Formula	Symmetry	Method	Result
Mn3Cr2Ge3O12	Ia-3d	r²SCAN+U	electron effective mass m_n* (density of states) 0.23 m₀; effective density of states for electrons at T = 300 K 2.7e+18 cm^-3; energy difference from the first conduction band to the next with the same spin 0.43 eV; energy separation to the opposite-spin conduction band minimum 0.21 eV; effective mass (holes) 2.2 m₀; hole DOS effective mass 2.8 m₀
Mn3WO6	R3	r²SCAN+U	formation energy from the elements -2.13 eV atom⁻¹
PaRb2CsCl8	P2/m, no. 10	r²SCAN+rVV10	protactinium 5f band centre (filled states only, valence band top at zero) -3.20 eV; occupation n_3p per Cl atom 5.4; chlorine 3p band centre (filled states only, valence band top at zero) -2.73 eV
AlCuLa2	P21/m, no. 11	r2SCAN	real part of the dielectric function at 633 nm -5.3; imaginary part of the dielectric function at 633 nm 23
Bi2SeS2	R-3m, no. 166	GW (G0W0@r²SCAN)	theoretical minimum direct energy gap 1.35 eV; quasiparticle residue at the top of the valence band 0.74; QP weight at the CBM 0.79; theoretical SOC-corrected band gap 0.66 eV; theoretical direct band gap with SOC 0.66 eV
FeNb4Si3	I4/mcm, no. 140	r2SCAN	K_0 196 GPa
Pd8Mg2Sb	Immm, no. 71	r2SCAN	color coordinate L* 81; CIELAB a* (+ red, − green) 1; CIE 1976 b* coordinate 5; C* (CIELAB color) 6
GaInLa	P3m1, no. 156	r2SCAN	second-order elastic constant C11 138 GPa; second-order elastic constant C12 36.9 GPa; second-order elastic constant C13 33.1 GPa; second-order elastic constant C33 80.9 GPa; second-order elastic constant C44 46.5 GPa; second-order elastic constant C14 -10.2 GPa
Ca2CoRu3B4	P-4m2	r2SCAN	volume 14.8 Å³/atom
PtTa2S5	Cmcm, no. 63	r²SCAN+rVV10	formation energy from the elements -0.94 eV atom⁻¹
MgNb2V2O8	C2	r²SCAN+U	second-order elastic constant C11 211 GPa; second-order elastic constant C12 58.7 GPa; second-order elastic constant C13 79.1 GPa; second-order elastic constant C22 84.9 GPa; second-order elastic constant C23 81.2 GPa; second-order elastic constant C33 259 GPa
Ca3(BO3)2	Pnnm	r²SCAN shifted to the HSE06 gap	RI at 589 nm (along a) 1.69; refractive index along the b axis at 589 nm 1.68; RI at 589 nm (along c) 1.69